Simulation summary

compound  symmetry  theory  result
Ti<sub>3</sub>Si<sub>2</sub>  P4/mbm  r2SCAN  shear modulus μ 113 GPa; Young's modulus 271 GPa
Sr2BeSi2O7  P-421m  r2SCAN  enthalpy of formation -3.2 eV/atom